DFT results

Compound  Case  Theory  Remark  Energy of adsorption, negative when adsorption is favorable [eV]
NH2 adsorbed on amorphous SiO2 with 4.1 F per nm²  coverage 0.69 per nm², intact  r2SCAN+rVV10  not checked against measurements; one small patch, and a learned potential made the glass; the surface is metastable, as it has a lower form  -0.43